Computed values

Hf2RuB2 (space group #127) | r2SCAN | unsigned quadrupole coupling constant (QCC) of Ru 109 MHz | Ru NQR frequency ν_NQR (highest line) 32.7 MHz | electric field gradient V_zz at B -0.29 ×10²¹ V/m² | electric field gradient asymmetry η at the boron nucleus 0.58 | unsigned quadrupole coupling constant (QCC) of B 0.281 MHz | B NQR frequency ν_NQR (highest line) 0.148 MHz
ScPd6In (space group #123) | r2SCAN | stiffness coefficient c11 196 GPa | stiffness coefficient c12 142 GPa | stiffness coefficient c13 142 GPa | stiffness coefficient c33 192 GPa | stiffness coefficient c44 79.6 GPa | stiffness coefficient c66 78.0 GPa
Mo2Co3Ga (space group P63/mmc) | r2SCAN | unsigned quadrupole coupling constant (QCC) of Co 22.9 MHz | Co NQR frequency ν_NQR (highest line) 4.63 MHz | electric field gradient V_zz at Ga -2.27 ×10²¹ V/m² | electric field gradient asymmetry η at the gallium nucleus 0.00 | unsigned quadrupole coupling constant (QCC) of Ga 9.40 MHz | Ga NQR frequency ν_NQR (highest line) 4.70 MHz
Pb6LaO7Cl (space group #12) | r²SCAN+rVV10 | La 4f orbital occupancy per atom 0.2 | occupied La 4f band center relative to the valence band maximum -1.60 eV | O 2p orbital occupancy per atom 4.9 | occupied O 2p band center relative to the valence band maximum -2.14 eV | Cl 3p orbital occupancy per atom 5.5 | occupied Cl 3p band center relative to the valence band maximum -2.23 eV